* interstitial O in amorphous Ga-Zn oxide (Ga:Zn = 2:1), at a site where it rests at charge 0 as a peroxide ion, with O bonded to Ga at 1.90 Å, Zn at 2.15 Å, Zn at 2.31 Å, and O bonded to Zn at 2.01 Å, Zn at 2.04 Å: HISS (remark: a learned potential made the glass; not checked against measurements, and a related check on crystals missed; a single hole may be bound too weakly; one site in one model) effective correlation energy U -0.22 eV
* molecular O$_{2}$ at an interstitial site in a-InGaZnO$_{4}$, at a site beside a void where it rests at charge 0 as a triplet O2 molecule, with O bonded to Zn at 2.47 Å, and O bonded to In at 2.52 Å, In at 2.59 Å: hybrid DFT (HSE06) (remark: a learned potential made the glass; not checked against measurements, and a related check on crystals missed; one site in one model) effective correlation energy U 0.29 eV
* substitutional N on the O site in amorphous Ga-Zn-O (Ga:Zn = 1:1), on a fourfold-coordinated O site with Ga (1.92, 1.96 Å) and Zn (2.00, 2.21 Å) neighbors in the defect-free host: DD-PBE0 (remark: a learned potential made the glass; not checked against measurements, and a related check on crystals missed; a single hole may be bound too weakly; one site in one model) effective correlation energy U 0.26 eV
* an O vacancy near the interface of nitrided SiO2 on the polar faces of 4H-SiC, 0.6 Å into the amorphous SiO2 from interface 2, the C face, (000-1), of 4H-SiC against nitrided SiO2, at a site bonded to 1 C + 1 Si: TASK (remark: one site in one model; the same calculation in HSE06 missed its lab check) effective correlation energy U (charge -1) -1.45 eV
* nitrogen incorporated in place of oxygen in an amorphous oxide of In, Ga and Zn in the atomic ratio 1:3:2, O site originally coordinated by three Ga atoms at 1.85, 1.87 and 1.89 Å: hybrid DFT (HSE06) (remark: a learned potential made the glass; not checked against measurements, and a related check on crystals missed; a single hole may be bound too weakly; one site in one model) effective correlation energy U -0.04 eV
* N on O's site in amorphous In-Ga-Zn oxide (In:Ga:Zn = 4:1:1), at an O site originally bonded to Ga at 1.82 Å, In at 2.11 Å, In at 2.17 Å: HSE06 (relaxed in HSE06) (remark: a learned potential made the glass; not checked against measurements, and a related check on crystals missed; one site in one model) effective correlation energy U 0.48 eV
* intact O$_{2}$ molecule in the interstitial space of amorphous In–Ga–Zn oxide (In/Ga/Zn = 3/1/1), site by a void, relaxed structure for q = 0: triplet O$_{2}$, zero metal coordination on each O: hybrid DFT (HSE06) (remark: a learned potential made the glass; not checked against measurements, and a related check on crystals missed; one site in one model) effective correlation energy U 0.06 eV
* interstitial hydrogen near the HfO$_{2}$/Si(001) heterointerface, 7.9 Å into the Si from interface 2, the lower (001) face of Si against HfO2, bonded to 2 Si at charge +1, bonded to 1 Si at charge -1: TASK (remark: one site in one model; its depth differs with its charge; the same calculation in HSE06 missed its lab check) effective correlation energy U (charge 0) -0.04 eV
* amorphous In$_{2}$O$_{3}$ with one O atom replaced by N, O site originally coordinated by four In atoms at 2.10, 2.18, 2.21 and 2.22 Å: DFT (r2SCAN) (remark: a learned potential made the glass; not checked against measurements, and a related check on crystals missed; a single hole may be bound too weakly; one site in one model) effective correlation energy U -0.23 eV
* nitrogen incorporated in place of oxygen in an amorphous oxide of In, Ga and Zn in the atomic ratio 2:1:2, at the oxygen site bound to gallium at 1.82 and 1.85 Å and to zinc at 1.98 Å before defect formation: HSE06 (relaxed in HSE06) (remark: a learned potential made the glass; not checked against measurements, and a related check on crystals missed; one site in one model) effective correlation energy U 0.02 eV
* interstitial O in amorphous In-Ga-O with an In/Ga atomic ratio of 2/1, at a site where it rests at charge 0 as a peroxide ion, with O bonded to Ga at 2.03 Å, In at 2.17 Å, In at 2.58 Å, and O bonded to Ga at 2.13 Å, In at 2.23 Å: hybrid DFT (HSE06) (remark: a learned potential made the glass; not checked against measurements, and a related check on crystals missed; a single hole may be bound too weakly; one site in one model) effective correlation energy U -1.47 eV
* interstitial Ag near the interface of amorphous HfO2 on amorphous In3GaZn2O8, 0.5 Å into the amorphous In3GaZn2O8 from interface 2, bonded to 4 O at charge +3, bonded to 3 O + 1 Zn at charge +1: TASK (remark: one site in one model; includes a wider rearrangement of the stack; the same calculation in HSE06 missed its lab check) effective correlation energy U (charge +2) 0.24 eV
* an O vacancy near the interface of Al2O3 on Al0.25Ga0.75N(0001), 2.9 Å into the amorphous Al2O3 from interface 2, the N face, (000-1), of Al0.25Ga0.75N against Al2O3, at a site bonded to 3 Al: DFT (r2SCAN) (remark: one site in one model; includes a wider rearrangement of the stack; a lower structure may be missing; the same calculation in HSE06 missed its lab check) effective correlation energy U (charge +1) -0.50 eV
* near-interface hydrogen interstitial in HfO$_{2}$/SiO$_{2}$/strained Si$_{0.75}$Ge$_{0.25}$(001) (lattice-matched in plane to Si), within Si$_{0.75}$Ge$_{0.25}$ at 0.5 Å from interface 4, formed by its lower (001) surface and SiO$_{2}$, with bonds to 1 Si and 1 Si in charge states +1 and -1, respectively: DFT (r2SCAN) (remark: one site in one model; the same calculation in HSE06 missed its lab check) effective correlation energy U (charge 0) -0.35 eV
* substitutional N on the O site in amorphous In-Zn-O (In:Zn = 1:3), O site originally coordinated by three Zn at 1.95, 2.00 and 2.03 Å and one In at 2.05 Å: DD-PBE0 (remark: a learned potential made the glass; not checked against measurements, and a related check on crystals missed; a single hole may be bound too weakly; one site in one model) effective correlation energy U -0.49 eV
* a-HfO$_{2}$/a-Al$_{2}$O$_{3}$ interface with a nearby oxygen vacancy, d = 0.5 Å from interface 2 into a-HfO$_{2}$, first shell 1 Al / 3 Hf: DFT (r2SCAN) (remark: one site in one model; not converged with the cell's size; the same calculation in HSE06 missed its lab check) effective correlation energy U (charge -1) -0.77 eV